Calculated properties

* Sr2Pd4Ge3Sb in P-4m2: r2SCAN ε′(633 nm) -9.1, ε″(633 nm) 11